Crystal & Space group & System & Functional & Remark & Result \\
\hline
La$_6$PtSe$_5$ & C2/m & zirconium substituting for lanthanum (site 1 of 2), substituted fraction x = 1/18 & r2SCAN+SOC & - & D(E) averaged from about 0.4 eV below to about 0.4 eV above E$_F$ 0.574 states/eV per atom \\
SrTa$_2$O$_6$ & P$\bar{3}$1m & (10$\bar{1}$1) face, 10.4 Å thick & DFT-PBEsol & - & VBM depth below vacuum 7.18 eV \\
SrMnP & P4/nmm & neutral strontium vacancy defect, supercell of 24 atoms & SCAN+rVV10 & - & D(E) averaged from about 0.4 eV below to about 0.4 eV above E$_F$ 0.519 states/eV per atom; spin polarisation of the electronic states near the Fermi level -27.23 %; net spin magnetization integrated over the cell 15.03 Bohr magnetons; maximum local spin moment 2.064 Bohr magnetons \\
TaSn3S2Se6 & P2/m & sheet, 1 layer & r2SCAN+D3(BJ)+SOC & - & formation energy per atom -0.49 eV per atom \\
Ti$_4$Ni$_3$Ag$_5$Al$_4$ & P$\bar{4}$3m & - & DFT (r2SCAN) & - & V/N 14.9 Å3/atom \\
Mg$_2$ZnSb$_2$ & P3m1 & neutral zinc vacancy defect, vs. pure elements, 45 atoms/cell & DFT (r2SCAN) & - & defect formation enthalpy ΔH$_f$ 0.88 eV \\
Ag14SnGe & Amm2 & neutral Ag vacancy (site 5 of 7), 32-atom cell & DFT (LDA) & - & D(E) averaged from about 0.4 eV below to about 0.4 eV above E$_F$ 0.304 states/eV per atom \\
FeRh2Ge & I4/mmm & - & DFT (LDA) & doubtful: it includes the strain energy of another functional's geometry & formation energy per atom -0.28 eV per atom \\
Pd$_3$PtNi$_4$Sn$_8$ & I4mm & - & vdW-DF2 & - & formation energy per atom -0.09 eV per atom \\
Ca$_2$Pt$_2$Ga & P$\bar{1}$ & lithium substituting for gallium, substituted fraction x = 1/6 & DFT (r2SCAN) & - & D(E) averaged from about 0.4 eV below to about 0.4 eV above E$_F$ 0.354 states/eV per atom \\
BaCaSb & P4/nmm & (001) face, 17.6 Å thick & DFT-PBEsol & - & γ$_{surf}$ 0.32 J m-2 \\
Ti$_2$V$_2$C$_3$ & C2/m & (001) face, 14.8 Å thick & DFT-PBEsol & - & γ$_{surf}$ 2.65 J m-2 \\
VCo3Ga2 & P4/mmm & - & DFT-PBEsol & - & frequency of the lowest Γ-point optical mode (negative values denote imaginary frequencies) 115.7 1/cm \\
Zr$_4$SiC$_2$ & P2$_1$/m & neutral silicon vacancy defect, vs. pure elements, 28 atoms/cell & PET-OMat-S (machine-learned potential) & - & defect formation enthalpy ΔH$_f$ 2.61 eV \\
Hf$_2$Nb$_2$SeS$_3$Te$_4$ & P1 & - & rVV10 & - & V/N 25.9 Å3/atom \\
ZrOTe & P4/nmm & freestanding sheet, 1-layer-thick film & r2SCAN+D3(BJ) & - & EA 4.46 eV \\
RuFeIrSi & F$\bar{4}$3m & - & PET-OMat-S (machine-learned potential) & - & polycrystalline P-wave velocity 5.508 km s⁻¹; polycrystalline shear wave velocity 2.712 km s⁻¹; θ$_D$^el 384.9 K \\
HfTaSnSe$_6$ & Cm & neutral selenium vacancy defect (next to 2 Hf and 1 Ta), vs. pure elements, 27 atoms/cell & r2SCAN+D3(BJ) & doubtful: it includes the strain energy of another functional's geometry & defect formation enthalpy ΔH$_f$ 2.47 eV \\
LiCuAl2Se4 & I-42m & Cd substituting for Al, 1 in 8 & DFT (r2SCAN) & - & ΔE$_{sub}$ 1.61 eV \\
H2P2ZrO6 & - & sheet & DFT-PBEsol & - & EA 2.21 eV \\
In$_2$GaP$_3$ & Pmn2$_1$ & silicon substituting for gallium, substituted fraction x = 1/4 & MS0 & doubtful: it includes the strain energy of another functional's geometry & ΔE$_{sub}$ 1.39 eV \\
BaCu$_2$HfSe$_4$ & I222 & (001) face, 8.5 Å thick & hybrid DFT (HSE06) & - & mean nearest-neighbour distance 2.476 Å; film thickness t from the outermost nuclear positions 7.687 Å; shortest nearest-neighbor distance 2.301 Å \\
CaSc$_2$Pt$_3$ & P4/mmm & cadmium substituting for calcium, substituted fraction x = 1/4 & DFT-PBEsol & - & D(E) averaged from about 0.4 eV below to about 0.4 eV above E$_F$ 0.478 states/eV per atom \\
Sn2Ge2S3Se5 & P3m1 & neutral Ge vacancy (next to 6 Se), 36-atom cell & r2SCAN+D3(BJ) & - & calculated gap between the highest occupied and lowest unoccupied levels 0.000 eV \\